Simulation summary

amorphous SiBCN with 8% H (modelled as Si28B24N54C8H10), reaction B-N + H2 → B-H + H-N of one molecule with one B-N bond, at one 1.4 Å bond picked as typical, with the attacked B bonded to 2 N and 1 C, and the leaving N to 1 H, 1 B and 1 Si at angles of 120° and 123° to the bond, in the product by r2SCAN+rVV10 (remark: the glass is a bond-switching model; the attacked bond doesn't fully break) → d(B–N) between the attacked and leaving atoms 1.56 Å, internuclear distance r between the target boron and the molecule's hydrogen atom that attacks it 1.24 Å, r(attacking H···transferred H) 2.29 Å, leaving N–transferred H separation 1.03 Å
a-BN with sp² hybridization, reaction B-N + NH3 → B-NH2 + H-N of one molecule with one B-N bond, at one 1.51 Å bond picked for a low transition state and for a low product, with the attacked B bonded to 3 N, and the leaving N to 3 B at angles of 105° and 135° to the bond, in the product by r2SCAN+rVV10 (remark: the glass is a bond-switching model) → d(B–N) between the attacked and leaving atoms 3.21 Å, distance of the molecule's nitrogen atom from the attacked boron atom 1.40 Å, distance d(N–H) between the molecule's N and the H being transferred 3.86 Å, leaving N–transferred H separation 1.01 Å